Calculated properties

Formula & Space group & Case & Functional & Remark & Result \\
\hline
W adatom on a freestanding 2H-WS$_2$ monolayer & - & - & r²SCAN+rVV10 + spin-orbit coupling & the same atoms are lower as another defect; such values missed their lab check & (+1/0) charge transition level above the VBM 0.30 eV; (+1/0) charge transition level below the CBM 1.41 eV; vacuum-referenced (+1/0) charge transition level -5.42 eV; (0/-1) charge transition level above the VBM 1.65 eV; (0/-1) charge transition level below the CBM 0.06 eV; vacuum-referenced (0/-1) charge transition level -4.08 eV \\
Li_i in a-SiCN:H ([H] = 39 at.%) & - & energetically preferred site of each cell, arithmetic mean over cells & DD-PBE0 on r²SCAN geometries & not checked against measurements; the glass is a bond-switching model; charge or spin leaves the guest in some cells & (+1/0) charge transition level above the VBM 4.02 eV \\
CuAu-ordered Ga$_{0.5}$Al$_{0.5}$As & P$\bar{4}$m2, tetragonal & point defect Cd$_{\mathrm{Al}}$, ordered phase of the alloy & DD-RSH-CAM & may be too deep; this method missed its lab check & (0/-1) charge transition level above the VBM 0.27 eV; (0/-1) charge transition level below the CBM 1.76 eV \\
alpha-Al2O3 & R-3c & Cr on Al's site, in its lowest form at each charge & hybrid DFT (HSE06) & not checked against measurements & (+1/0) charge transition level above the VBM 1.50 eV; pressure dependence of the (+1/0) level above E$_V$, d(E$_T$ − E$_V$)/dP 8 meV/GPa; pressure coefficient of the (+1/0) transition level relative to the conduction band, as depth below the CBM 44 meV/GPa \\
InGaZnO$_4$ (IGZO) & P2/m, monoclinic & point defect N$_{\mathrm{i}}$, ordered cation arrangement, net magnetization 2 μB (q = +1), 1 μB (q = 0), local-minimum rather than ground-state structure for q = +1 & hybrid DFT (HSE06) & one charge is never the lowest (negative U) & (+1/0) charge transition level above the VBM 1.84 eV; (+1/0) charge transition level below the CBM 1.18 eV \\
an extra Ru atom in borosilicate glass with four B to 15 Si & - & mean over cells' lowest sites & HSE06 on r²SCAN geometries & not checked against measurements; the glass is a bond-switching model; inside a band & (+3/+2) charge transition level above the VBM -0.36 eV \\
zinc-blende Ge$_{0.5}$Si$_{0.5}$ & - & point defect Na$_{\mathrm{Ge}}$ & DD-RSH-CAM + a hydrogenic model with r²SCAN's band mass & not converged with the cell's size & (0/-1) charge transition level above the VBM 0.03 eV; (0/-1) charge transition level below the CBM 0.98 eV \\
zinc-blende aluminum antimonide & - & point defect Ta$_{\mathrm{i}}$ & hybrid DFT (HSE06) & a lower state may be missing; spin-orbit coupling matters here, and is left out; less sure for a partly filled d or f shell; this method missed its lab check & (+2/+1) charge transition level above the VBM 0.64 eV; (+2/+1) charge transition level below the CBM 1.12 eV; (+1/0) charge transition level above the VBM 1.04 eV; (+1/0) charge transition level below the CBM 0.71 eV; (0/-1) charge transition level above the VBM 1.41 eV; (0/-1) charge transition level below the CBM 0.34 eV \\
ferroelectric LiNbO3 & R3c & Na on Nb's site & hybrid DFT (HSE06) & the host's gap is unsure & (+1/0) charge transition level above the VBM 1.78 eV; (+1/0) charge transition level below the CBM 3.45 eV; (0/-4) charge transition level above the VBM 2.00 eV; (0/-4) charge transition level below the CBM 3.23 eV \\
α-quartz silica & P3$_2$21, trigonal & point defect Cu$_{\mathrm{i}}$, spin magnetic moments of 0 and 1 μB in charge states +1 and 0, respectively & HISS & one charge is never the lowest (negative U); this method missed its lab check & (+1/0) charge transition level above the VBM 7.47 eV; (+1/0) charge transition level below the CBM 1.51 eV \\
HfZrO4 & Pc & vacancy of O, on the O site with 2 Hf + 2 Zr neighbours at a mean 2.19 Å, net spin 1 μB at charge -1 and 0 μB at charge -2 & HISS & this method missed its lab check & (-1/-2) charge transition level above the VBM 6.03 eV; (-1/-2) charge transition level below the CBM 0.46 eV \\
monoclinic zirconia & P2$_1$/c, monoclinic & point defect Ru$_{\mathrm{i}}$ & G0W0@r²SCAN + r²SCAN relaxation energies & a lower state may be missing; less sure for a partly filled d or f shell; the host's gap may be too narrow; not converged with the cell's size; not checked against measurements & (+2/+1) charge transition level above the VBM 2.77 eV; (+1/0) charge transition level above the VBM 3.68 eV; (0/-2) charge transition level above the VBM 4.61 eV \\